First-principles data

We ran DFT-r2SCAN on GdPd2Au2 [C2/m, No. 12] and found that its atomic volume is 18.4 Å³/atom.
We ran r2SCAN+rVV10 on Tl2PdBr4 [Pmma, No. 51] and found that its ΔEf is -0.65 eV atom⁻¹.
When K2NaNiF6 [I4/mmm, No. 139] is calculated with DFT-r2SCAN, the magnetization M is 0.10 μ_B/atom.
When Ca3Fe5O11 [Pm] is calculated with r2SCAN+U (remark: the magnetic order is undecided), the magnetization M is 0.21 μ_B/atom.